At the r2SCAN, of the electrons alone, at long wavelengths level, LiMgF₃ (space group R3c, #161) shows a refractive index of 1.398 and an optical anisotropy Δn of 0.001.
According to r2SCAN+rVV10, NiGe₃P₄ (space group P4̄3m, #215) has a formation energy of -0.16 eV per atom.
At the r2SCAN level, Na₄Sb(PO₄)₃ (space group R32, #155) shows an ion-clamped dielectric constant of 2.51.
At the PBEsol level, TiIrSn₄ (space group P4/nbm, #125) shows a volumetric mass density of 9.68 g/cm3 and an electronic density of states at the Fermi level N(EF) of 0.78 per eV per atom.